Computed values

C6H6S6 in P2_1/c / optPBE-vdW / electron band mass: 1.54 m_e
Ta2NbVO10 in Cm / GGA-PBEsol (remark: doubtful) / electron band mass: 0.65 m_e
PdCaO3 in P6_3/mmc / SCAN / electron band mass: 0.92 m_e
LiInO2 in P6_3/mmc, in the unit cell of YLiO2 / LDA / electron band mass: 0.30 m_e
SnCl2F in I4/mmm / HSE / electron band mass: 0.31 m_e
PdSBr in C2/m / rev-vdW-DF2 (remark: doubtful) / electron band mass: 0.59 m_e
ordered CsI1.5Br0.5 in C2/m / TASK (remark: doubtful) / electron band mass: 1.30 m_e
NbSc2KO6 in R3 / r²SCAN (remark: doubtful) / electron band mass: 3.48 m_e
BaC2 in C2/m / GGA-PBEsol / electron band mass: 0.60 m_e
As2S2Se in R-3m, biaxially strained by -0.75% in the (0001) plane / rev-vdW-DF2 / electron band mass: 0.17 m_e
TiMg2O4 in P-3m1, in the unit cell of Mg2SiO4 / SCAN / electron band mass: 0.85 m_e
Zn2HgSe3 in P1, on the lattice of Zn2HgS3 / r2SCAN+rVV10 / electron band mass: 0.43 m_e
YLaO3 in R-3, +1.5% biaxial (11-20) strain at constant perpendicular cell length / GGA-PBEsol / electron band mass: 0.55 m_e
Zn3Pb2Mg2S7 in Cm / GGA-PBEsol / electron band mass: 0.78 m_e
ordered Ba2CaSn0.5Ge0.5Te4 in C2/m, sheared by +1.5% between the [001] and [010] axes / LDA (remark: doubtful) / electron band mass: 0.26 m_e
PbSnS2 in Amm2, -1% biaxial strain in the (001) plane / rVV10 / electron band mass: 0.23 m_e
Ag2GeS3 in Cmc21, +1.6% biaxial strain in the (100) plane / GGA-PBEsol (remark: doubtful: the gap is so narrow that the bands may be inverted) / electron band mass: 0.10 m_e
C2H7N3O2 in P-1, +2.4% biaxial (010) strain at constant perpendicular cell length / r2SCAN+D3(BJ) / electron band mass: 3.50 m_e
HgCs2Se2 in C2/m / r²SCAN / electron band mass: 0.41 m_e
Mg2YBiO6 in R3 / r²SCAN / electron band mass: 0.54 m_e
ZnGa2S4 in P-3m1 / MGGAC / electron band mass: 0.31 m_e
Li2SnF6 in P321, +2% biaxial strain in the (10-10) plane, other dimensions held / r2SCAN+D3(BJ)-ATM / electron band mass: 0.78 m_e
AlNa2H5 in P4/mmm, biaxially strained by +1.2% in the (110) plane / AM05 / electron band mass: 0.44 m_e
Ga2Bi2BaO7 in R32 / GGA-PBEsol / electron band mass: 0.91 m_e